HSE06 on r2SCAN geometries predicts that an O atom (bonded to 2 In and 2 Zn at 1.96 to 2.16 Å) in amorphous In-Ga-Zn-O (In:Ga:Zn = 3:1:2) (quenched structure 4, no defects) (remark: such values missed their lab check; a learned potential made the glass) has an oxygen-17 quadrupolar coupling C_Q of -1.00 MHz.
HSE06 on r2SCAN geometries predicts that InAs (F-43m) with Te on 3.12% of the As sites (5.6×10²⁰ cm⁻³) (periodic array of neutral dopants, at the undoped r2SCAN+rVV10 lattice, no spin-orbit coupling) (remark: not checked against measurements) has a rigid-band Fermi level above the CBM of the pristine host at the same electron density of 1.359 eV and a N(E_F) of the undoped host with rigid bands filled to the same electron concentration of 3e+21 per eV per cm³.
ωB97M-V//r2SCAN+rVV10 with a CCSD(T) cluster correction gives the ligand transfer F* + BCl3 → Cl* + BFCl2, which hands Cl to a top Si atom (originally bonded to 3 O and 1 F) on amorphous SiO2 with 4.1 F per nm² (1.45 nm² cell) (remark: r2SCAN+rVV10 missed its lab check on barriers; one patch of a glass that a learned potential made) a reaction barrier with respect to the adsorbed reactant of 1.77 eV, a transition-state energy vs. reactants at infinite separation of 1.30 eV, a reverse barrier from the adsorbed products of 1.47 eV and an overall barrier height with desorption, max(E_j − E_i) for state j after state i of 1.77 eV.
r2SCAN + Boltzmann transport with a constant mean free path gives hexagonal Al3 Lu1 Ni2 in P6/mmm (relaxed using the r2SCAN functional) (remark: this method missed its lab check; the mean Hall coefficient's sign depends on the scattering that is assumed) an ordinary R_H at 295 K (H ∥ a, low-field limit, negative if electron-like) of 0.901 ×10⁻¹⁰ m³/C, a low-field ordinary R_H (295 K, H ∥ c) of -10.2 ×10⁻¹⁰ m³/C and a direction-averaged ordinary low-field Hall coefficient R_H at 295 K (negative for electrons) of -2.81 ×10⁻¹⁰ m³/C.
r2SCAN+rVV10//rev-vdW-DF2 gives H2O on Al-terminated RuAl(100) with 20.5 O atoms per nm² preadsorbed (lateral cell area: 1.07 nm²) (remark: the same calculation in rev-vdW-DF2 missed its lab check on clean surfaces; the surface itself rearranges; the layer has a lower arrangement that the search missed; may include a further rebuilding of the surface) an adsorption energy E_ads (negative = bound) of -1.45 eV and a change in adsorption energy relative to the clean surface (positive = weaker binding) of -0.76 eV.
HSE06-D3(BJ)//r2SCAN+rVV10 gives (cyclopentadienyl)tris(dimethylamido)hafnium adsorbed on a full inhibitor layer of butyltrihydroxysilane (bound by Si(nBu)(OH)3 + OH* → SiC4H11O3* + H2O; 4.2 per nm²) on OH-terminated amorphous HfO2 (6.7 OH nm⁻²) (slab cell with a surface area of 1.19 nm²) (remark: not checked against measurements; one patch of a glass that a learned potential made; the reference layer relaxed to a lower form) a molecular adsorption energy, E(surface + molecule) − E(surface) − E(molecule) of -0.77 eV.
DFT (r2SCAN) gives a Na dopant on an Al site in cubic Al1 Ni1 in Pm-3m a net Bader charge of sodium of 0.73 e, a Na magnetic moment of 0.0 μB, a relaxation volume of 5.2 Å^3, a shortest Na-Ni interatomic distance of 2.59 Å and a shortest Na-Al interatomic distance of 2.86 Å.
hybrid DFT (HSE06) predicts that the Ga self-interstitial in wurtzite GaN in P63mc (charge +2, spin 1/2, about C3v symmetry, nucleus: Ga with 3 N at 1.94 to 1.95 Å and 6 Ga at 2.43 to 2.51 Å, part of the defect and with the most spin) has an e²qQ/h for ⁶⁹Ga of -4.94 MHz, an EFG asymmetry parameter η of 0.00, a net unpaired spin inside the atomic Voronoi polyhedron of 0.342 electrons, an atomic s spin population ρ_s (PAW sphere) of 0.192 electrons, a l = 1 component of the spin population in the atom's PAW sphere of 0.124 electrons and an atomic d spin population ρ_d (PAW sphere) of 0.004 electrons.
transition-state theory on r2SCAN+rVV10 predicts that a single Mo adatom on the Cu(100) surface whose outermost layer is one-quarter Mg (remark: not checked against measurements; the adatom is metastable, as it's lower once it enters or rearranges the surface; the added element's arrangement is assumed) has a surface-diffusion hop rate per path, lowest-barrier direction, 25 °C of 4400 s⁻¹, a surface-diffusion hop rate per path, lowest-barrier direction, 100 °C of 260000 s⁻¹, a surface-diffusion hop rate per path, lowest-barrier direction, 250 °C of 2.7e+07 s⁻¹ and a surface-diffusion hop rate per path, lowest-barrier direction, 400 °C of 3.6e+08 s⁻¹.
r2SCAN-D4/SMD//B3LYP-D4 with 12 explicit outer waters gives the reaction [VO2Cl(OH)]⁻(aq) ⇌ [VO3Cl]²⁻(aq) + H⁺(aq) (remark: the same calculation in ωB97M-V/SMD missed its lab check; the method's mean absolute error on like measurements is 2.6 log units) an acidity constant pK_a at 25 °C of 5.6.
HSE06 on r2SCAN+rVV10 geometries gives antipolar orthorhombic (Pbca) ZrO2 with Sc on 6.25% of the cation sites and compensating vacancies on 1.56% of the O sites (clamped to the polar phase's (111) plane at +1% biaxial strain, in its own lowest orientation, one quasi-random Zr30Sc2O63 cell) (remark: not checked against measurements) an energy relative to the polar orthorhombic Pca2_1 film of 0.0 meV per formula unit.
r2SCAN+rVV10 predicts that interstitial H inside the layer in free-standing monolayer 2H-MoS2 (remark: the same atoms are lower as another defect; such values missed their lab check) has a (+1/0) CTL above the VBM of 1.22 eV, a (+1/0) CTL below the CBM of 0.55 eV and a (+1/0) charge transition level relative to the vacuum level of -4.94 eV.
rev-vdW-DF2 gives the adsorption system SiHOC(CH3)(CHC(CH3)(O)) on ruthenium (10-11) (remark: some starts fell apart, so it may be short-lived) an adsorbate net charge from Bader charge analysis of -0.25 e, a ΔΦ (after minus before adsorption) at one adsorbate per 0.93 nm² of -0.69 eV and an ω_max of the adsorbate (harmonic) of 3029 cm-1.
CCSD(T)//ωB97X-D3(BJ) gives the gas-phase dissociative ionization e⁻ + SnH3(vinyl) → SnH2(vinyl) + H⁺ + 2 e⁻ (remark: not checked against measurements) a thermochemical reaction threshold ΔE(0 K) of 16.80 eV.
HSE06-D3(BJ)//r2SCAN+rVV10 gives the etch step (*Ge)2(*SiH)SiH + HCl(g) → (*Ge)(*SiH)SiHCl + *GeH (HCl breaking the Si-Ge back bond; Ge in place of two of the site's Si neighbours) on dimer-reconstructed Si(100)-(2×1) surface with each dimer atom capped by one H (A = 1.18 nm² per surface cell) (remark: not checked against measurements) a binding energy of the reactant on the surface before reaction (negative if bound) of -0.22 eV and a product energy with respect to the separated reactants of -0.09 eV.
scalar-relativistic r2SCAN gives an isolated neutral Sc–Hf atom pair (lowest-energy state found, with respect to the isolated atoms) (remark: not checked against measurements) an interaction energy at a separation of 0.3 Å of 8568.1 eV, an interaction energy at a separation of 0.35 Å of 5707.3 eV, an interaction energy at a separation of 0.4 Å of 3904.1 eV, an interaction energy at a separation of 0.45 Å of 2717.3 eV, an interaction energy at a separation of 0.5 Å of 1937.3 eV and an interaction energy at a separation of 0.6 Å of 1056.9 eV.
scalar-relativistic ωB97M-V gives the As + As system (two neutral atoms in free space) (lowest-energy state found, with respect to the isolated atoms) (remark: not checked against measurements) an interaction energy at a separation of 0.25 Å of 11020.5 eV, an interaction energy at a separation of 0.3 Å of 7181.1 eV, an interaction energy at a separation of 0.35 Å of 4759.4 eV, an interaction energy at a separation of 0.4 Å of 3309.4 eV, an interaction energy at a separation of 0.45 Å of 2375.7 eV and an interaction energy at a separation of 0.5 Å of 1727.2 eV.
r2SCAN-D4//ωB97X-D3(BJ) predicts that the gas-phase oxidative addition Rh(C2H4)Cp + H2O → RhH(C2H4)Cp(OH) (remark: the same calculation in ωB97M-V missed its lab check on transition metals' reaction enthalpies) has a reaction enthalpy ΔH_r (298 K) of -46.9 kJ mol⁻¹.
ωB97X-D3(BJ) gives gaseous Nb(NtBu)(OH)2⁻ (singlet, anion of: (tert-butylimido)dihydroxoniobium) a d(Nb–N) of 1.774 Å, a distance between the central Nb atom and a coordinating O atom of 1.962 Å, a nitrogen–niobium–oxygen angle of 118 ° and an O–Nb–O angle of 124 °.
optB88-vdW//r2SCAN+rVV10 gives the reaction [O]* + MoCp2H2 → H* + [O]MoH(C5H5)2 (MoCp2H2 = bis(cyclopentadienyl)dihydridomolybdenum) at a full inhibitor layer of acetic acid (bound by AcOH → C2H3O* + O* + ½ H2; 3.9 per nm²), less one molecule per cell, on bare (110) face of molybdenum (slab cell with a surface area of 1.54 nm²) (remark: not checked against measurements) an E(separated products) − E(separated reactants) of 2.27 eV.
ωB97M-V/SMD//B3LYP-D4 predicts that the intermediate minimum along the reaction coordinate for Si–N scission by HF in the water-solvated SiCN model cluster Si(CH2SiH3)(OH)2-NHSiH3 (3 further explicit waters, etchant at 1 mol/L, associative path; at this point: adduct) has a Wiberg index of the scissile Si–N bond to the leaving group of 0.36, an IAO partial charge of the central Si of 1.81 e, an IAO atomic charge on the departing N atom of -0.94 e and a Si-F Wiberg bond order (new bond) of 0.51.
B3LYP-D4/C-PCM gives the third transition state in the aqueous cleavage of the Zr-O bond of Zr(OH)3-OSi(OH)3 (a cluster model of a silicate of Zr) by HF2⁻ (3 further explicit waters, etchant at 1 mol/L, a path on which the metal first binds the new group; at this point: 2 H transfers) a distance between the central Zr and the leaving O of 2.268 Å and an imaginary-mode frequency ν_i (magnitude) of 712 cm-1.
DD-r2SCAN predicts that a Rh interstitial in 4H-SiC (overall spin moment 1 μB when the defect charge is 0, 0 μB when it is -1) (remark: other motions may carry the capture; the carrier changes its orbital on the way; such barriers missed their lab check, and real ones can be far lower) has an electron capture barrier from Marcus theory (initial charge state 0) of 0.33 eV.
CCSD(T)//ωB97X-D3(BJ) gives the gas-phase DI channel e⁻ + LuOCl → 2e⁻ + LuO⁺ + Cl (remark: not checked against measurements) a thermochemical reaction threshold ΔE(0 K) of 11.12 eV.